Calculated properties

We ran r²SCAN+rVV10 on Bi3Se4 (space group C2/m, monoclinic) and found that its DOS at EF with SOC is 0.42 per eV per atom.
We ran DFT-r2SCAN on V3W (space group P4/mmm, tetragonal) and found that its DOS at EF with SOC is 1.22 per eV per atom and its SOC-corrected cohesive energy is 5.41 eV atom⁻¹.